DFT results

With WC, we obtain for GaCu2Ti [F-43m, no. 216] (remark: doubtful: it includes the strain energy of another functional's geometry) a total energy with respect to the Fm-3m structure of 52.53 meV per atom.
With PBE0, we obtain for Rb2O [P63/mmc, no. 194] (remark: doubtful: it includes the strain energy of another functional's geometry) a total energy with respect to the Fm-3m structure of 24.87 meV per atom.